Computed values

At the r2SCAN on HSE06 geometries level, the Cu(i) defect in quartz (SiO2) [P3221] (charge +2, spin 1/2, about C1 symmetry) shows a total spin population on the Cu atoms of 0.69 electrons, a total spin population on the O atoms of 0.31 electrons and a total spin population on the Si atoms of 0.00 electrons.
At the r2SCAN on HSE06 geometries level, the Cu(Zr) defect in monoclinic ZrO2 [P21/c] (charge +2, spin 3/2, about C1 symmetry) (remark: a lower, rearranged state exists; the ground state is unsure) shows a total spin population on the Cu atoms of 0.04 electrons, a total spin population on the O atoms of 3.08 electrons and a total spin population on the Zr atoms of -0.12 electrons.
According to HSE06, Cu(Zn)-N(O) in wurtzite ZnO [P63mc] (charge +2, spin 1, about Cs symmetry) has a total spin population on the Cu atoms of 0.55 electrons, a total spin population on the N atoms of 1.00 electrons, a total spin population on the O atoms of 0.40 electrons and a total spin population on the Zn atoms of 0.05 electrons.